crystal, symmetry, system, theory, remark, result
indium gallium zinc oxide (ZnInGaO4), #160, "Be_{Zn} defect, ordered model, charge q = 0, n_def = 1×10²⁰ cm⁻³", r2SCAN + T-matrix and Boltzmann transport, "this method missed its lab check; the real, disordered material conducts heat much less well", mean phonon-defect scattering rate (0.5 THz) 0.019 ns⁻¹; mean phonon-defect scattering rate (1 THz) 0.23 ns⁻¹; mean phonon-defect scattering rate (1.5 THz) 1.1 ns⁻¹; mean phonon-defect scattering rate (2 THz) 2.6 ns⁻¹; mean phonon-defect scattering rate (3 THz) 40 ns⁻¹; mean phonon-defect scattering rate (4 THz) 48 ns⁻¹
3C-silicon carbide, -, "Cd_{C} defect, defect charge +4, concentration 1e20 cm⁻³, carrier-phonon scattering not included", HSE06 (partly with r2SCAN force constants) + T-matrix and Boltzmann transport, "the same calculation in r2SCAN missed its lab check on dopants that give free carriers; the defect's scattering is probably a little low; from a small supercell, whose images affect the defect strongly; rough, as an atom is too loosely held to be harmonic", mean phonon-defect scattering rate (2 THz) 2.7 ns⁻¹; mean phonon-defect scattering rate (3 THz) 4.2 ns⁻¹; mean phonon-defect scattering rate (4 THz) 9.7 ns⁻¹; mean phonon-defect scattering rate (6 THz) 42 ns⁻¹; mean phonon-defect scattering rate (8 THz) 160 ns⁻¹; mean phonon-defect scattering rate (12 THz) 150 ns⁻¹